Calculations on the C-F pair (interstitial C and F off-centre on a vacant Ru site) in Ru (space group P63/mmc) (96-site supercell, 3.54 Å apart, sharing no host neighbours, C beside 6 Ru, F beside 3 Ru) with PBEsol on rescaled r2SCAN geometries (remark: not checked against measurements; may include binding to the vacancy beside F; the interaction reaches far, so further shells and periodic images may matter) yield a binding energy E<sub>b</sub> (positive values indicate an attractive interaction) of 0.301 eV.